## V_Ga near the interface of Al2SiO5 with the (0001) face of GaN, Ga-polar (0001) GaN/Al2SiO5 interface 1, 6.1 Å deep in GaN, 4 N neighbours, E_F = E_VBM(GaN), referenced to α-Ga
HSE06 results
remark: one site in one model; the defect moves or rebonds away from this site; not converged with the cell's size; an unsure charge correction; a hybrid's energy for a metal is a doubtful reference; not checked against measurements
formation energy (charge +4): 4.12 eV

## reaction 5 Mo(C6H6)2(g) + 3 SiCl4(g) + 6 H2(g) -> Mo5Si3(s) + 10 C6H6(g) + 12 HCl(g), per formula unit of Mo5Si3
ωB97M-V with measured sublimation enthalpies and rev-vdW-DF2's formation energy of the solid results
remark: this method missed its lab check
reaction enthalpy at 298 K: -4.71 eV

## β-Si3N4(0001) (6.0 NH2/nm², 6.0 NH/nm²), surface N atom (bonded to 2 H and Si, and to Hf of the adsorbate; donating an H bond to N; level with the adsorbate-free surface's top heavy atom; one of 2 alike) beside the adsorbed product of the step Hf-N-H* + TiCl4 → Hf-N-TiCl3* + HCl (earlier: HfCl4 binds at N-H and loses Cl as HCl, then NH3 replaces the grafted group's Cl with NH2, releasing HCl (three times)), coverage 0.67 × 10¹⁴ cm⁻²
r2SCAN+rVV10 results
remark: the product may have lower forms
shortest bond length N-H: 1.01 Å
longest bond length N-H: 1.02 Å
bond length N-Si: 1.76 Å
bond length N-Hf (to the adsorbate): 2.45 Å
hydrogen-bond length from H to its acceptor (donated to N): 1.94 Å

## the gas-phase ligand exchange BBr(CH3)2 + Al(CH3)3 → B(CH3)3 + Al(CH3)2Br
CCSD(T)//ωB97X-D3(BJ) results
remark: not checked against measurements; its basis overbinds saddles with such heavy atoms, so the barrier is probably too low
activation enthalpy at 298 K (from separated reactants, singlet path): -22.6 kJ/mol

## perovskite (SrHfO3)_8 containing 1 substitutional Zn at Sr positions, unstressed, Pm symmetry, axes ordered a ≤ b ≤ c (pseudocubic)
PBEsol on r2SCAN+rVV10 geometries results
remark: not checked against measurements
mean Born effective charge of Hf along a: 5.78 e
mean Born effective charge of Hf along b: 5.57 e
mean Born effective charge of Hf along c: 5.65 e
mean Born effective charge of O along a: -2.75 e
mean Born effective charge of O along b: -2.67 e
mean Born effective charge of O along c: -2.70 e

## ordered Hf0.5Zr0.5O2 (space group Cmmm, orthorhombic), manganese incorporated on the hafnium sublattice (Mn_Hf)
r2SCAN results
remark: this charge state isn't settled
Bader charge of the Mn atom (defect charge +3): 2.14 e
Bader charge of the Mn atom (defect charge 0): 2.04 e
Bader charge of the Mn atom (defect charge -1): 1.87 e
Bader charge of the Mn atom (defect charge -2): 1.57 e

## W at the Σ3 (112) symmetric tilt boundary with a [1-10] tilt axis in fcc copper, on Cu sites, solute coverage 3.19 atoms/nm²
LAK + Landauer transport results
remark: the same calculation in r2SCAN missed its lab check on pure metals' clean boundaries; may not be converged
specific resistance added to the clean boundary's: 1.02 fΩ m²
specific resistance: 1.13 fΩ m²
mean electron reflection probability: 56.1 %
Landauer conductance per area: 0.4946 ×10¹⁵ S/m²

## α-tellurium dioxide, argon interstitial (Ar_i)
r2SCAN results
remark: this charge state isn't settled
distance from the Ar atom to its nearest neighbour, O (charge 0): 2.55 Å

## nickel monosilicide (space group Pnma, orthorhombic), platinum diffusion by exchange with a vacancy, Pt on an Si site next to an Si vacancy, the lowest-energy complex having Pt shifted to Ni's site, axis order b < a < c
RPBE on r2SCAN geometries results
remark: not checked against measurements; activation energies built on it missed their lab check
migration barrier (along [010]): 1.34 eV
upper bound on the migration barrier (in all three dimensions): 1.74 eV
top of the highest hop in which the guest moves (above the lowest guest-vacancy pair): 1.34 eV

## monoclinic hafnium oxide (space group P2_1/c, monoclinic), calcium incorporated on the hafnium sublattice next to a missing oxygen atom (Ca_Hf–V_O), charge -1, spin 1/2, on the O site with 3 Hf at a mean 2.08 Å, about C1 symmetry, nucleus: O with 3 Hf at 2.09 to 2.22 Å and 1 Ca at 2.33 Å, 4.52 Å from the atom with the most spin
PBEsol on HSE06 geometries results
isotropic ¹⁷O hyperfine coupling a: -6.03 MHz
axial ¹⁷O hyperfine coupling b (A∥ = a + 2b): -2.77 MHz
quadrupole coupling eQVzz/h of ¹⁷O: 1.89 MHz
net spin on the atom (in its Voronoi cell): 0.037 electrons

## MgO (space group Fm-3m), C on O's site, net spin 2 μB at charge +2 and 3 μB at charge +1
HSE06 results
remark: one charge is never the lowest (negative U); one vibration describes it poorly; from an extrapolated curve; such values missed their lab check
Huang Rhys factor (charge +2, from the geometry of charge +1): 22
Huang Rhys factor (charge +1, from the geometry of charge +2): 120

## the reaction CCHCHCHCO* → CCHCHCHC* + O* on Pt(111)
optB88-vdW//rev-vdW-DF2 results
remark: not checked against measurements
reaction energy (each species adsorbed separately): 0.57 eV

## BPSG (Si28B6P4O75 model, Si:B:P = 14:3:2), reaction Si-O + CH3OH → Si-OCH3 + H-O of one molecule with one Si-O bond, cleavage of one 1.63 Å bond chosen for a low-lying transition state, between an attacked Si bonded to 4 O and a leaving O bonded to 1 P and 1 Si with a bond angle of 151°
rev-vdW-DF2 on r2SCAN+rVV10 geometries results
remark: not checked against measurements; the glass is a bond-switching model
energy of the molecule beside the bond before it reacts (relative to the free gas and the empty glass): -0.51 eV

## amorphous In-Zn oxide (In:Zn = 1:1), O atom (neighbours Zn at 1.91 Å (which has 4 O), Zn at 1.99 Å (4 O), In at 2.09 Å (5 O), Zn at 2.13 Å (6 O); 3.18 Å from the defect) at an O vacancy holding one H (charge +1; as H on metal; the missing O was bonded to 1 In and 3 Zn; nearest metals Zn at 2.0 Å, In at 2.2 Å, Zn at 2.3 Å, In at 3.0 Å and Zn at 3.1 Å)
r2SCAN results
remark: such values missed their lab check; a learned potential made the glass; includes a lasting rearrangement of the glass; the sign means little, as η is near 1
quadrupole coupling C_Q of ¹⁷O: 1.67 MHz
field-gradient asymmetry η: 0.89

## O on As's site near the interface of Al2O3 on As-terminated In0.5Ga0.5As(001), 7.3 Å into the In0.5Ga0.5As from interface 1, the upper As-terminated (001) face of In0.5Ga0.5As against Al2O3, at a site bonded to 2 Ga + 2 In, Fermi level at the VBM of In0.5Ga0.5As, against O2 molecules and grey As
r2SCAN results
remark: one site in one model; not checked against measurements
formation energy (charge +1): -0.93 eV
formation energy (charge 0): -0.37 eV
formation energy (charge -1): -0.17 eV

## bilayer of GaSe-type Ga2SSe (Se-Ga-Ga-S from the bottom) on GaSe-type Ga2SSe (S-Ga-Ga-Se from the bottom) sliding from AbbA BaaB to AbbA CbbC stacking, stacking sequence read from the bottom up, capital letters denote anions
LDA results
remark: not checked against measurements; the LDA lacks long-range dispersion
interlayer binding energy (in AbbA BaaB stacking): 8.94 meV/Å²